Mg3Pt3Sc (Cmmm, orthorhombic) by r²SCAN → nearest neighbours (Sc–Pt) 2.71 Å, nearest neighbours (Mg–Pt) 2.73 Å
CsI8MgMn2 (R-3, rhombohedral) by r²SCAN+U+rVV10 → nearest neighbours (Mn–I) 2.67 Å, nearest neighbours (Mg–I) 2.91 Å, nearest neighbours (Cs–I) 4.12 Å
BaRh4Sn2Sr (P-6m2, hexagonal) by r²SCAN → nearest neighbours (Rh–Sn) 2.66 Å, nearest neighbours (Sr–Rh) 3.03 Å, nearest neighbours (Ba–Rh) 3.20 Å
CuF5Sn (C2/c, monoclinic) by r²SCAN → nearest neighbours (Cu–F) 1.94 Å, nearest neighbours (Sn–F) 1.96 Å
Lu3Co (Pnma) by r²SCAN → nearest neighbours (Lu–Co) 2.57 Å
Al3AuHf4 (Pmm2, orthorhombic) by r²SCAN → nearest neighbours (Al–Al) 2.62 Å, nearest neighbours (Au–Al) 2.62 Å, nearest neighbours (Hf–Al) 2.85 Å
Na3Mn2Cl8 (C2/m) by r²SCAN+U+rVV10 → nearest neighbours (Mn–Cl) 2.34 Å, nearest neighbours (Na–Cl) 2.68 Å
As2BaCu2MnO2Sr (I4mm, tetragonal) by r²SCAN → nearest neighbours (Mn–O) 2.05 Å, nearest neighbours (Cu–As) 2.44 Å, nearest neighbours (Sr–O) 2.61 Å, nearest neighbours (Ba–O) 2.80 Å
In2PdPt2Ti3Zn (Amm2, orthorhombic) by r²SCAN → nearest neighbours (Pd–Zn) 2.56 Å, nearest neighbours (Pt–Zn) 2.65 Å, nearest neighbours (Pd–In) 2.70 Å, nearest neighbours (Ti–Pd) 2.74 Å, nearest neighbours (Ti–Pt) 2.75 Å
AuF6Sb (Fm-3m, cubic) by r²SCAN → nearest neighbours (Sb–F) 1.90 Å, nearest neighbours (Au–F) 2.46 Å
Pt2Si4Y3 (C2/m, monoclinic) by r²SCAN → nearest neighbours (Pt–Si) 2.35 Å, nearest neighbours (Si–Si) 2.35 Å, nearest neighbours (Y–Si) 3.09 Å
La2Ni2Si (Immm) by r²SCAN → nearest neighbours (Ni–Si) 2.42 Å, nearest neighbours (La–Ni) 3.02 Å
Al2Ba2Ge2Sr (Immm, orthorhombic) by r²SCAN → nearest neighbours (Al–Al) 2.53 Å, nearest neighbours (Al–Ge) 2.56 Å, nearest neighbours (Ba–Ge) 3.45 Å, nearest neighbours (Sr–Al) 3.53 Å
Cl8CrK5 (Cmmm, orthorhombic) by r²SCAN+U+rVV10 → nearest neighbours (Cr–Cl) 2.37 Å, nearest neighbours (K–Cl) 3.04 Å
Sc5In3 (Cmmm) by r²SCAN → nearest neighbours (Sc–In) 2.99 Å, nearest neighbours (Sc–Sc) 3.12 Å
Mg3Sr2Zn2 (C2/m, monoclinic) by r²SCAN → nearest neighbours (Mg–Zn) 2.82 Å, nearest neighbours (Sr–Zn) 3.33 Å
KNaO3Se (P-3m1, trigonal) by r²SCAN → nearest neighbours (Se–O) 1.70 Å, nearest neighbours (Na–O) 2.38 Å, nearest neighbours (K–O) 2.93 Å
Fe2Nb2Ta3 (I4/mmm, tetragonal) by r²SCAN → nearest neighbours (Ta–Fe) 2.68 Å, nearest neighbours (Nb–Nb) 2.78 Å
Ca2NbO6V (P-1, triclinic) by r²SCAN+U → nearest neighbours (Nb–O) 1.97 Å, nearest neighbours (V–O) 1.97 Å, nearest neighbours (Ca–O) 2.33 Å
AmI6Na3 (C2, monoclinic) by r²SCAN+rVV10 → nearest neighbours (Am–I) 3.10 Å, nearest neighbours (Na–I) 3.16 Å
Cu3NiSb4Sr2 (P-4m2, tetragonal) by r²SCAN → nearest neighbours (Cu–Sb) 2.58 Å, nearest neighbours (Ni–Sb) 2.62 Å, nearest neighbours (Sr–Ni) 3.38 Å
RuBr4F6 (P21/c) by r²SCAN+rVV10 → nearest neighbours (Ru–F) 1.85 Å, nearest neighbours (Br–Br) 2.26 Å
SrSnSe2 (P21/m) by r²SCAN+rVV10 → nearest neighbours (Sn–Se) 2.85 Å, nearest neighbours (Sr–Se) 3.07 Å
Rb3Co(CN)6 (P21/c) by r²SCAN → nearest neighbours (C–N) 1.16 Å, nearest neighbours (Co–C) 1.87 Å, nearest neighbours (Rb–N) 2.92 Å
C4CoSr2 (P-1, triclinic) by r²SCAN → nearest neighbours (C–C) 1.29 Å, nearest neighbours (Co–C) 1.87 Å, nearest neighbours (Sr–C) 2.66 Å
Au2PdTi (Pmmn, orthorhombic) by r²SCAN → nearest neighbours (Au–Au) 2.73 Å, nearest neighbours (Ti–Pd) 2.74 Å
Hg3SbBr3 (Pm) by r²SCAN+rVV10 → nearest neighbours (Hg–Br) 2.59 Å, nearest neighbours (Hg–Sb) 2.64 Å
Ag2RbTaTe4 (Ama2, orthorhombic) by r²SCAN+rVV10 → nearest neighbours (Ta–Te) 2.62 Å, nearest neighbours (Ag–Te) 2.74 Å, nearest neighbours (Rb–Te) 3.71 Å
Mn5Co6Al (Cmmm) by r²SCAN → nearest neighbours (Mn–Co) 2.44 Å, nearest neighbours (Co–Al) 2.48 Å
Ca2CuAu3Ga4 (P-4m2) by r²SCAN → nearest neighbours (Au–Ga) 2.52 Å, nearest neighbours (Cu–Ga) 2.52 Å, nearest neighbours (Ca–Au) 3.26 Å
ordered Hf0.25Zr0.75Cu (Cm, monoclinic) by r²SCAN → nearest neighbours (Cu–Cu) 2.56 Å, nearest neighbours (Hf–Cu) 2.65 Å, nearest neighbours (Zr–Cu) 2.67 Å
ordered Hf0.5Ti0.5Au (P4mm, tetragonal) by r²SCAN → nearest neighbours (Ti–Au) 2.75 Å, nearest neighbours (Hf–Au) 2.83 Å